At the r2SCAN meta-GGA level, In2Ga4AlSb7 [R3m] (+3% biaxial strain in the (11-20) plane) shows a strain energy per atom of 17.24 meV/atom and a half-trace of the in-plane stress tensor (compression negative) of 2.914 GPa.

According to SevenNet-l3i5 (machine-learned potential), TiCo6Al6 [Immm] (+2% equibiaxial strain in (001)) has a strain energy per atom of 8.088 meV/atom and a half-trace of the in-plane stress tensor (compression negative) of 4.847 GPa.

At the MACE-MPA-0 (machine-learned potential) level, Cr5NiTe8 [P2/m] (-1.5% equibiaxial strain in (001)) shows a strain energy per atom of 2.737 meV/atom and a half-trace of the in-plane stress tensor (compression negative) of -1.221 GPa.

At the PET-OMat-S (machine-learned potential) level, La3TiO4Cl5 [Pnma] (-1% equibiaxial strain in (100)) shows a strain energy per atom of 1.370 meV/atom and a half-trace of the in-plane stress tensor (compression negative) of -1.112 GPa.

At the GGA-PBEsol level, Cd4Zn4Se7Te [Pmm2] (+3% shear, axes [001] and [100]) shows a strain energy per atom of 2.006 meV/atom and a τ of 0.821 GPa.

According to r2SCAN meta-GGA, Y2Si2O7 [P21/m] (-2% biaxial strain in the (001) plane) has a strain energy per atom of 8.438 meV/atom and a half-trace of the in-plane stress tensor (compression negative) of -5.087 GPa.

According to PET-MAD-S 1.6 (machine-learned potential), LiNbO3-type magnesium metatitanate [R3c] (-2% equibiaxial strain in (0001)) has a strain energy per atom of 9.827 meV/atom and a half-trace of the in-plane stress tensor (compression negative) of -7.966 GPa.

According to SevenNet-l3i5 (machine-learned potential), Hf5Os4Co [P4/mmm] (+3% equibiaxial strain in (001)) has a strain energy per atom of 17.14 meV/atom and a half-trace of the in-plane stress tensor (compression negative) of 5.526 GPa.